Simulation summary

Crystal & Symmetry & Case & Theory & Remark & Result \\
\hline
TlSbO$_2$ & P4mm, tetragonal & -1.5% (001) biaxial strain & PBE+D3(BJ) & - & lowest optical phonon at the zone centre (negative if imaginary) 79.47 cm⁻¹; mean electronic relative permittivity 7.270; long-wavelength refractive index (mean over directions) 2.696 \\
WTaN$_2$ & P3m1, trigonal & using the WMoN$_2$ cell parameters & DFT-PBEsol & - & mean distance to the nearest neighbour 1.958 Å; mean distance from the Ta site to its 4 nearest neighbours 2.042 Å \\
ordered NiSi$_{0.5}$Ge$_{0.5}$ & Pmc2$_1$, orthorhombic & - & SevenNet-0 (machine-learned potential) & - & bulk modulus 148 GPa \\
ordered VTa$_{0.5}$Nb$_{0.5}$O$_4$ & Immm, orthorhombic & ISPIN = 1 & DFT-PBE & doubtful & density of states within about 0.4 eV of the Fermi level 0.854 states/eV per atom \\
Na$_2$ZnSiO$_4$ & Pc, monoclinic & -1.2% (001) biaxial strain & HSE06@PBE & - & theoretical smallest direct gap 5.408 eV \\
Ba$_3$HfTi$_2$O$_9$ & Cmmm, orthorhombic & - & DFT-PBE & - & longest distance from Hf to its first shell of neighbours 2.106 Å \\
AlBAsSb & R3m, rhombohedral & P = 1 GPa & DFT-PBEsol & - & volume 18.7 Å³ per atom \\
ReMoS$_2$Se$_2$ & R3m, rhombohedral & - & rev-vdW-DF2 & - & volume 19.2 Å³ per atom \\
RuCuAl$_4$ & P4/nmm, tetragonal & +2% (001) biaxial strain & DFT-PBE & - & density of states within about 0.4 eV of the Fermi level 0.427 states/eV per atom; energy relative to the unstrained cell 6.662 meV/atom; mean in-plane stress, positive in tension 3.285 GPa \\
TmMnSi & Pnma, orthorhombic & - & DFT-PBE & - & energy of formation -0.56 eV per atom \\
ordered W$_{0.5}$Mo$_{0.5}$S$_2$ & Pm, monoclinic & - & PBE+D3(BJ) & - & shortest distance from S to its first shell of neighbours 2.399 Å; longest distance from S to its first shell of neighbours 2.407 Å \\
LiBiV2O7 & C2 & - & PET-OMAD-S (machine-learned potential) & - & volume 13.7 Å³ per atom \\